InAlS3 (space group Cc), hydrogen interstitial (H_i); r2SCAN, against HSE06's band edges; interstitial hydrogen donor depth E_C − E_D 0.80 eV; acceptor level above the VBM 2.57 eV; depth of the defect's deepest level from the nearer band edge 0.80 eV